Calculations on Li4Ba2SrCaP4 [C2/m] with PBEsol yield a mean bond length at the Ca site for 12-fold coordination of 3.048 Å and a mean bond length at the Sr site for 12-fold coordination of 3.083 Å.